Computed values

| Formula | Symmetry | Functional | Work function [eV] |
|---|---|---|---|
| (21̄1̄3)-oriented Sc₈ZrN₆ surface | R3̄, No. 148 | r2SCAN | 3.00 |